low-density a-InGaZnO$_{4}$ model with ρ = 4.75 g·cm⁻³, Zn atom (neighbours O at 1.96, 1.97, 1.98 and 2.01 Å; nearest metal Zn at 2.89 Å; 5.02 Å from the defect) at an O vacancy (charge +1; the missing O was bonded to 2 In and 1 Ga; nearest metals Ga at 1.9 Å, In at 2.0 Å, In at 2.5 Å, Ga at 3.3 Å and In at 3.7 Å) | HSE06 on r2SCAN geometries (remark: not checked against measurements; a learned potential made the glass; the isotropic part lacks core polarization; this form is never the stable one in HSE06) | isotropic ⁶⁷Zn hyperfine coupling 10.8 MHz | principal ⁶⁷Zn hyperfine value (smallest in size) 10.1 MHz | principal ⁶⁷Zn hyperfine value (middle in size) 10.2 MHz | principal ⁶⁷Zn hyperfine value (largest in size) 12.1 MHz